β-Si3N4(0001) with mixed OH/NH termination (6.0 and 6.0 groups per nm², respectively), reaction O-H* + Ru(acac)3 → O-Ru(acac)2* + Hacac (Ru(acac)3 = tris(acetylacetonato)ruthenium), 1.50 nm² cell, gas at 10 Pa
functional: transition-state theory on HSE06-D3(BJ)//r2SCAN+rVV10
remark: r2SCAN+rVV10 missed its lab check on sticking probabilities; a lower, reacted state exists; the saddle covers only part of the step; the slab has a lower form
Arrhenius activation energy for reaction from the adsorbed state (250 °C): 1.12 eV
common logarithm of the forward reaction rate coefficient (per second, from the adsorbed state) at 250 °C: 1.2
log10 of the back-reaction rate constant in s⁻¹ at 250 °C: 3.7
log10 of the reaction probability at 250 °C: -9.7

methylated a-SiO2 (SiOCH model) with 2.8 Si-CH3 and 1.4 OH per nm², reaction O-H* + Ru(EtCp)(NC4H4) → O-Ru(EtCp)* + pyrrole (Ru(EtCp)(NC4H4) = (ethylcyclopentadienyl)(pyrrolyl)ruthenium) at a full inhibitor layer of bis(dimethylamino)dimethylsilane (bound by SiMe2(NMe2)2 + H* → SiC4H12N* + C2H7N; 0.7 per nm²), 1.45 nm² cell, gas at 10 Pa
functional: transition-state theory on ωB97M-V//r2SCAN+rVV10
remark: not checked against measurements; from a constrained structure, not a true saddle; one patch of a glass that a learned potential made; the slab may have a lower form; the true top may be higher; with estimated vibrations
Arrhenius activation energy for reaction from the adsorbed state (250 °C): 1.23 eV
common logarithm of the forward reaction rate coefficient (per second, from the adsorbed state) at 250 °C: 0.0
log10 of the reaction probability at 250 °C: -13.9

bare W(110) slab, reaction HfI4 → HfI3* + I* at a full inhibitor layer of acetic acid (bound by AcOH → C2H3O2* + ½ H2; 7.4 per nm²), less one molecule per cell,, 1.48 nm² cell, gas at 10 Pa
functional: transition-state theory on rev-vdW-DF2//r2SCAN+rVV10
remark: not checked against measurements; the inhibitors move aside, over an unknown barrier; with estimated vibrations
Arrhenius activation energy for reaction from the adsorbed state (250 °C): 1.67 eV
common logarithm of the forward reaction rate coefficient (per second, from the adsorbed state) at 250 °C: -4.0
log10 of the back-reaction rate constant in s⁻¹ at 250 °C: 11.7
log10 of the forward rate per site in s⁻¹ at 250 °C, ignoring the reverse reaction: -14.4

bare Ru(0001) slab, reaction Ta(NMe2)5 → C10H29N5Ta* + H* (by C-H scission; Ta(NMe2)5 = pentakis(dimethylamido)tantalum) at a full inhibitor layer of bis(dimethylamino)dimethylsilane (bound by SiMe2(NMe2)2 → SiC6H17N2* + ½ H2; 1.9 per nm²), 1.57 nm² cell, gas at 10 Pa
functional: transition-state theory on r2SCAN+rVV10
remark: not checked against measurements; an unconfirmed saddle; the inhibitors move aside, over an unknown barrier; with estimated vibrations
Arrhenius activation energy for reaction from the adsorbed state (250 °C): 1.57 eV
log10(A / s⁻¹) for the reaction from the adsorbed state at 250 °C: 9.6
common logarithm of the forward reaction rate coefficient (per second, from the adsorbed state) at 250 °C: -5.6
log10 of the reaction probability at 250 °C: -19.3